Calculated properties

| Crystal | Space group | measured | Theory | Remark | Result |
|---|---|---|---|---|---|
| interface between Sn (100) and quartz-structured SiO2 (0001) | - | Sn on SiO2: work of adhesion 0.198 J/m² (1423 K, liquid metal, in high vacuum, sessile drop) | r2SCAN+rVV10 | this method failed a lab check: a work of adhesion's change between two substrates | work of interfacial separation per unit area 0.260 J m-2; work of adhesion (limited to the metal's work of cohesion) 0.262 J m-2; Young–Dupré contact angle 124 degrees |
| HfFe2Si2 | Pbcm, #57 | - | r²SCAN | - | shear elastic modulus 104 GPa; Young's modulus 260 GPa |
| trigonal SrMg2As2 (10-11) on top of cubic ZrO2 (110) | - | - | r2SCAN+rVV10 | - | interface separation energy 1.21 J m-2; shortest nearest-neighbor distance across the interface 1.91 Å; potential step due to the interface dipole 0.493 eV |
| bcc V (110) on top of cubic AlAs (110) | - | - | r2SCAN+rVV10 | this method failed a lab check: work of separation | interface separation energy 3.05 J m-2 |